Calculated properties

crystal; symmetry; functional; frequency of the strongest IR mode [1/cm]; integrated intensity of the strongest infrared absorption band [km/mol]; infrared intensity sum [km/mol]; highest polar LO phonon frequency [1/cm]
monoclinic YScO2(O2); Cm, no. 8; DFT (r2SCAN); 293; 747; 4108; 923
monoclinic MnP2O8; C2/c, no. 15; r2SCAN+U and HSE06; 1029; 2979; 12637; 1257
tetragonal Ag4SiO4; P4_2/n, no. 86; DFT (r2SCAN); 867; 2481; 4493; 920
SrLaAl3O7; Cmm2; DFT (r2SCAN); 787; 942; 7891; 960